Computed values

With r2SCAN+rVV10, we obtain for trimethylgallium adsorbed on a-Al2O3 with a surface OH coverage of 7.2 per nm² (cell footprint 1.11 nm²) (remark: includes a surface proton's move; one patch of a glass that a learned potential made; the slab has a lower form) a nearest-neighbour distance from the molecule's Ga to surface O of 2.06 Å and a q_Bader of the adsorbed molecule of -0.04 e.